PET-MAD-S 1.6 (machine-learned potential) predicts that orthorhombic GeNi (Pnma) (ε_biax = +1% in the (001) plane) has an E_strain of 1.606 meV per atom and an average of the two in-plane principal stresses (tension taken as positive) of 1.905 GPa.
PET-OMat-S (machine-learned potential) gives MgO3Zn2 (C2/m) (+1.6% axial strain along [100] at fixed cross-section) an E_strain of 2.082 meV per atom and a uniaxial stress σ (positive in tension) of 4.176 GPa.
LCBOP (force field) gives a sheet of C (+1% uniaxial strain in its plane, at right angles to a shortest lattice vector) an E_strain of 2.519 meV per atom and a uniaxial membrane stress (negative in compression) of 3.057 N/m.
LDA gives ordered Zr0.5Ti0.5Se2 (I-4m2) (ε_biax = +1.5% in the (001) plane) an E_strain of 6.141 meV per atom and an average of the two in-plane principal stresses (tension taken as positive) of 2.912 GPa.
GFN1-xTB (tight binding) predicts that rutile O2Ti (P42/mnm) (under uniaxial strain of +3% in the [001] direction) has an E_strain of 5.951 meV per atom and a uniaxial stress σ (positive in tension) of 6.610 GPa.
r2SCAN+D3(BJ) predicts that As3PS12Zr2 (Pm) ([001]–[010] shear strain: +2.25%) has an E_strain of 0.389 meV per atom and a shear stress component of 0.214 GPa.
GGA-PBE predicts that GeSe3Sn2 (P-3m1) ([11-20]–[0001] shear strain: +3%) has an E_strain of 3.454 meV per atom and a shear stress component of 1.416 GPa.
EAM (force field) gives Ta2W (Fmmm) (+1.5% axial strain along [100] at fixed cross-section) an E_strain of 3.642 meV per atom and a uniaxial stress σ (positive in tension) of 4.477 GPa.
RPBE gives an atomically thin sheet of ordered MoS0.5Se1.5 (+4% uniaxial strain along the shortest lattice vector, other dimensions fixed) an E_strain of 15.07 meV per atom and a uniaxial membrane stress (negative in compression) of 3.731 N/m.
WC gives paraelectric LiNbO3 (R-3c) (-1.5% biaxial strain in the (0001) plane) an E_strain of 4.282 meV per atom and an average of the two in-plane principal stresses (tension taken as positive) of -4.323 GPa.
GGA-PBE gives GeN4Si2 (P21/m) (ε_biax = -1.6% in the (001) plane) (remark: doubtful) an E_strain of 7.704 meV per atom.
SevenNet-l3i5 (machine-learned potential) predicts that Ga3Al3P4As2 (Pmm2) (+1% uniaxial strain along [010]) has an E_strain of 0.665 meV per atom and a uniaxial stress σ (positive in tension) of 0.980 GPa.